With PET-MAD-S 1.6 (machine-learned potential), we obtain for the (110) surface of Zr4NbPd3 in P4/mmm (12.0 Å film) a surface energy of 1.67 J/m2.
Calculations on the (100) surface of Y2Co2Zn in Immm (8.1 Å film) with hybrid DFT (HSE06) (remark: doubtful: it includes the strain energy of another functional's geometry) yield a surface energy of 1.38 J/m2.